Within r2SCAN+U, Cs4Np3Si4O17 (space group C2/m, monoclinic) is found to have a net spin moment (with spin-orbit coupling) of 2.80 μB per formula unit.
TiCrGe (space group P-62m) was studied in r²SCAN, where its quadrupole coupling size (Cr) equals 4.01 MHz and its highest NQR line (Cr) equals 2.09 MHz.
Within r2SCAN+rVV10 shifted to the HSE06 gap, RbSrZnBr5 (space group C2/c, monoclinic) is found to have a refractive index at long wavelengths of 1.71, an electronic permittivity of 2.92, a refractive index at 589 nm of 1.74, a birefringence at long wavelengths of 0.016, a birefringence at 589 nm of 0.018 and a Abbe number of 34.
CaMoB4 (space group P6/mmm, hexagonal) was studied in r²SCAN, where its states at the Fermi level equals 0.19 per eV per atom.
Within r²SCAN, FeNi2Al4 (space group R-3m, rhombohedral) (remark: With all its spins parallel, the crystal lies 59 meV per spin above this order in r2SCAN, which is far more than in the model. So its spins don't follow the model, and none of these values can be relied on) is found to have a mean spins with what they induce (Fe) of 1.54 μB.
RbKUF6 (space group P-31c, trigonal) was studied in r2SCAN+U, where its electrons per atom (filled shells, Rb 4p) equals 6.0, its band centre from the valence band top (filled shells, Rb 4p) equals -10.32 eV, its electrons per atom (filled shells, K 3p) equals 6.0, its band centre from the valence band top (filled shells, K 3p) equals -13.13 eV, its electrons per atom (filled shells, U 6d) equals 1.1 and its band centre from the valence band top (filled shells, U 6d) equals -5.55 eV.
Ca2Ru2Al (space group Immm, orthorhombic) was studied in r²SCAN, where its bulk modulus equals 86 GPa.
BaAg2SnTe3S (space group P1, triclinic) was studied in r2SCAN+rVV10, where its electrons per atom (filled shells, Ag 4d) equals 9.9, its band centre from the valence band top (filled shells, Ag 4d) equals -4.27 eV, its electrons per atom (filled shells, Ba 5p) equals 6.0, its band centre from the valence band top (filled shells, Ba 5p) equals -13.90 eV, its electrons per atom (filled shells, Sn 5s) equals 1.3 and its band centre from the valence band top (filled shells, Sn 5s) equals -8.70 eV.